First-principles data

* tetragonal BaSrCaTcO₆ (I4̄): HSE06 (remark: doubtful: it includes the strain energy of another functional's geometry) excess enthalpy over a mechanical mixture of I4/m Ba₂CaTcO₆ and I4/m Sr₂CaTcO₆ 8.606 meV atom⁻¹
* tetragonal Ba₃SrCa₂Tc₂O₁₂ (P4̄): HSE06 (remark: doubtful: it includes the strain energy of another functional's geometry) excess enthalpy over a mechanical mixture of I4/m Ba₂CaTcO₆ and I4/m Sr₂CaTcO₆ 7.341 meV atom⁻¹